Crystal; Space group; Theory; Remark; Energy of mixing from VSiGe and HfSiGe in the F222 structure [meV/atom]
Hf₃VSi₄Ge₄; C222; LAK; doubtful: it includes the strain energy of another functional's geometry; 29.17